Simulation summary

amorphous InGaZnO4, O atom (bonded to 1 In, 1 Ga and 2 Zn; 3.19 Å from the defect) at an O vacancy holding one H (charge -1; as H on metal; the missing O was bonded to 2 In and 1 Zn; nearest metals In at 2.0 Å, In at 2.1 Å, Zn at 2.4 Å, Ga at 2.8 Å and Ga at 2.9 Å) by r²SCAN (remark: not checked against measurements; a learned potential made the glass; metals trap two of the electrons, and in HSE06 such forms are almost never as stable as charge +1; without the cell's charged background, about 0.2 eV higher per unit of positive charge; with the core hole its sign may differ) -> initial-state O 1s binding-energy shift (relative to its element's mean in the defect-free film) 0.22 eV, initial-state O 1s binding-energy shift (relative to the same atom without the defect) 0.24 eV